ordered GeS0.25Se0.25Te0.5 [No. 6] | rev-vdW-DF2 | calculated band gap Eg: 0.4 eV
HfTa3N4 [P-6m2] | SCAN | calculated band gap Eg: 0.0 eV
bct Si [No. 139] | PBE+SOC | calculated band gap Eg: 0.2 eV [experiment: Si (crystalline, Fd-3m): band gap 1.1 eV]
LaTaO4 [No. 115] | PBE0 | calculated band gap Eg: 4.3 eV